First-principles data

## α-cristobalite SiO2(101) with 4.9 Q3 silanols (single Si-OH) per nm², reaction O-Cr(C5H5)* + H2O → O-Cr(OH)* + CpH (co-reactant's ligand exchange; following O-H* + CrCp2 → O-Cr(C5H5)* + CpH; the grafted Cr is bonded to one O and one OH of the surface), 1.63 nm² supercell
RPBE//r²SCAN+rVV10 results
remark: r2SCAN+rVV10 missed its lab check on barriers; a lower path may exist
E_a from the adsorbed state: 1.29 eV
transition state energy with respect to the isolated reactants: 0.79 eV
reverse barrier from the adsorbed products: 0.82 eV
overall reaction barrier, maximum energy rise from any state to a subsequent state, including product desorption: 1.29 eV

## H-saturated Si(100)-2×1 (two H per dimer, one on each Si), reaction Si-H* + Al(OiPr)3 → Si-Al(OiPr)2* + iPrOH (ligand exchange on a hydrogen-ended surface), cell area 1.18 nm²
HSE06-D3(BJ)//r²SCAN+rVV10 with a ωB97M-V cluster correction results
remark: not checked against measurements; crowded by its periodic images
activation energy E_a measured from the adsorbed state: 1.11 eV
E_TS relative to the separated reactants: 0.25 eV
reverse barrier from the adsorbed products: 0.99 eV

## Ge(100) (2×1) surface with two H per dimer, one on each dimer atom, reaction Ge-H* + ZnEt2 → Ge-Et* + ZnHEt (ligand's swap with surface hydrogen), 1.28 nm² supercell
HSE06-D3(BJ)//r²SCAN+rVV10 results
remark: not checked against measurements
E_a from the adsorbed state: 1.48 eV
transition state energy with respect to the isolated reactants: 0.79 eV
reverse barrier from the adsorbed products: 1.62 eV
overall reaction barrier, maximum energy rise from any state to a subsequent state, including product desorption: 1.48 eV